InGa3Te4 (P3m1); DFT (LDA); volume: 30.5 Å³ per atom
AgLi2CuS2 (P-6m2), at 4 GPa; DFT-PBEsol; volume: 14.4 Å³ per atom
WMo6 (Fmmm, #69); r2SCAN+rVV10; volume: 15.6 Å³ per atom
ZrSi2GeO8 (P-1); rigid-ion Morse (force field); volume: 9.6 Å³ per atom